First-principles data

## ZrCo3Si2 (space group P6/mmm), Ga substituting for Si, 1 in 12
vdW-DF2 results
remark: doubtful: it includes the strain energy of another functional's geometry
substitution energy: 0.78 eV

## HfTaAg intermetallic (space group P4/nmm, #129), Zr incorporated on the Ta sublattice (ZrTa), on 1 of 8 sublattice sites
TM results
density of electronic states g(E) within roughly 0.4 eV on either side of the Fermi level: 0.841 states/eV per atom

## RhPdBi4 intermetallic (space group P4/mmm, #123), Cd incorporated on the Bi sublattice (CdBi), on 1 of 16 sublattice sites
BEEF-vdW results
remark: doubtful: it includes the strain energy of another functional's geometry
substitution energy: 0.32 eV

## HfS2 (hafnium disulfide) (space group R-3m, #166), atomically thin sheet, 3L
HSEsol results
calculated minimum direct band gap: 2.807 eV